Simulation summary

Formula & Space group & System & Theory & Remark & Highest phonon wavenumber at q = 0 (without LO–TO splitting) [1/cm] \\
\hline
MgHg$_{2}$ZnSe$_{4}$ & R3m, no. 160 & +2.4% strain along [0001], no Poisson relaxation & SevenNet-0 (machine-learned potential) & without LO-TO splitting & 247 \\
Cr7Ir & I4/mmm & - & GGA-PBEsol & doubtful; without LO-TO splitting & 328 \\
Ag$_{4}$Zr$_{2}$Se$_{3}$S$_{3}$ & Cm, no. 8 & - & PET-OMat-S+D3(BJ) (machine-learned potential) & without LO-TO splitting & 353 \\
CaCo2Si2 & I4/mmm & +1.2% biaxial strain in the (001) plane & r²SCAN & without LO-TO splitting & 390 \\
ordered TaSi$_{0.5}$Ge$_{1.5}$ & C2, no. 5 & - & MACE-MPA-0 (machine-learned potential) & without LO-TO splitting & 306 \\
InGeTe2 & R-3m & - & vdW-DF2 & without LO-TO splitting & 118 \\
Mg$_{4}$NiCu & I422, no. 97 & - & HSE & without LO-TO splitting & 276 \\
Sn$_{6}$SiO$_{8}$ & F-43m, no. 216 & at p = 5 GPa & r²SCAN & without LO-TO splitting & 894 \\
Ba$_{2}$Mg$_{2}$O$_{2}$SeTe & P3m1, no. 156 & - & r2SCAN+D3(BJ) & without LO-TO splitting & 643 \\
MgRh2In & Fm-3m & - & r²SCAN & without LO-TO splitting & 283 \\
La$_{3}$AlS & Pm-3m, no. 221 & lattice parameters set to La$_{3}$ScS values & HSE & without LO-TO splitting & 339 \\
Ga$_{4}$PAs$_{2}$Bi & Amm2, no. 38 & - & GGA-PBEsol & without LO-TO splitting & 320 \\
BaSiF$_{6}$ & R-3m, no. 166 & +3% strain along [0001], no Poisson relaxation & r²SCAN & without LO-TO splitting & 707 \\
Au$_{3}$VS$_{2}$Te$_{2}$ & Cmm2, no. 35 & - & r²SCAN & without LO-TO splitting & 389 \\
In4BSb5 & Imm2 & +1% biaxial strain in the (001) plane & GGA-PBEsol & without LO-TO splitting & 522 \\
MoOBr$_{2}$I$_{2}$ & C2/m, no. 12 & biaxially strained by +1.5% in the (001) plane & rVV10 & without LO-TO splitting & 403 \\